- orthorhombic B2 Ga1 Mn2 (Cmmm, No. 65): SevenNet-l3i5 (machine-learned potential) bulk modulus B_0 260 GPa
- Pt3Cu4Al5 (Cmm2): EAM (force field) (remark: doubtful: it relaxed to a cell whose proportions differ from the given one's by over 8%) V/N 15 Å³/atom
- PbAs2S2Te2 (R-3m): rVV10 bulk modulus B_0 40 GPa
- trigonal F12 Ga1 Rb4 V1 (P-3m1, No. 164), uniaxially strained by -1.5% along [0001]: r²SCAN+D3(BJ) elastic strain energy 0.258 meV atom⁻¹, axial stress under uniaxial loading (tensile positive) -0.352 GPa
- orthorhombic Ba1 Hf2 O6 Pb1 (Pmm2, No. 25): PBEsol (remark: doubtful) directionally averaged hole effective mass (harmonic mean) 1.575 mₑ
- tetragonal Al2 Ga1 In1 N4 (I-4, No. 82), at 10 GPa: PET-OMAD-S (machine-learned potential) V/N 11 Å³/atom
- orthorhombic Fe1 Mn1 Ni6 (Pmm2, No. 25): revPBE total magnetic moment per atom 1.2 μB/atom
- Ba (I4/mmm): PET-OMAD-S (machine-learned potential) energy relative to the body-centred cubic (bcc) structure -1.46 meV atom⁻¹
- tetragonal Br2 F2 Pb1 Sn1 (P4mm, No. 99): LDA minimum optical phonon frequency ω_min at the Γ point (imaginary modes negative) -38.84 1/cm
- orthorhombic Mo3 Nb1 S8 (Pmm2, No. 25): PBE+D3(BJ) V/N 17 Å³/atom
- tetragonal N2 Sn1 Zn1 (P-4m2, No. 115): PBE+D3 formation energy from the elements 0.0 eV per atom
- orthorhombic Ni2 O5 Sr3 (Immm, No. 71), ε_biax = +2.4% in the (100) plane, all other strains zero: PBE mean nearest-neighbour distance 2.149 Å, shortest Ni–neighbor distance in the first coordination shell 1.949 Å, distance from nickel to the furthest atom in its first coordination sphere 1.974 Å
- Pt5Se4 (P21/c): GFN1-xTB (tight binding) density of states N(E) averaged over approximately E_F ± 0.4 eV 0.433 states/eV per atom
- Ga1 Se1, freestanding sheet, uniaxial strain ε_yy = -1.5%, y in-plane and ⊥ shortest lattice vector: PBE+SOC ionisation energy 5.8 eV
- tetragonal Cs1 F6 Na1 Rb1 Sc1 (P42/mmc, No. 131): PBE V/N 17 Å³/atom
- trigonal Cd4 Hg1 Se5 (P3m1, No. 156), P3m1-ordered, unlike-pair fraction 20%: r2SCAN formation energy from the elements -0.6 eV per atom